{"compound": "the intermediate in the aqueous oxidation of the Ge-Si bond of Ge(SiH3)3-SiH3 (a cluster model of SiGe) by ClO⁻", "system": "3 further explicit waters, etchant at 1 mol/L, multistep oxidation; at this point: with the bond whole", "method": "ωB97M-V/SMD//B3LYP-D4", "Wiberg index of the scissile Ge–Si bond to the leaving group": 0.93, "intrinsic atomic orbital (IAO) charge on the Ge center [e]": -0.31, "leaving Si atom charge (IAO) [e]": 0.56}